| Compound | Symmetry | Functional | Remark | Result |
|---|---|---|---|---|
| monoclinic Ag17Bi | C2/m | DFT (r2SCAN) | - | ΔEf 0.03 eV/atom |
| rhombohedral Ti5CN3 | R3m | DFT (r2SCAN) | the magnetic order is undecided | largest atomic magnetic moment 0.27 μ_B; volume magnetization μ0M 0.00 T; absolute DOS spin polarization at EF 0.00 %; energy change from FM to the most stable non-FM ordering -1 meV per magnetic atom |